Simulation summary

Fe substituting for Sn in Ti2Sn (space group P63/mmc) (1 in 12) was studied in HSE06, where its D(E) averaged from about 0.4 eV below to about 0.4 eV above E_F equals 0.626 states/eV per atom.
Within r2SCAN, YP5 (space group P21/m) is found to have an a-axis lattice constant of 4.968 Å, a cell length b of 9.420 Å and a cell length c of 5.368 Å.
Indium-site aluminum (Al(In)) in Bi1 In2 Sb1 (space group P-4m2) (1 of 16 replaced) was studied in r²SCAN+D4, where its theoretical gap between the highest occupied and lowest unoccupied levels equals 0.000 eV.
Within HSE06, the (010) surface of MgZn2Se2Te (space group Cm) (8.3 Å film) is found to have a theoretical smallest direct gap of 3.093 eV.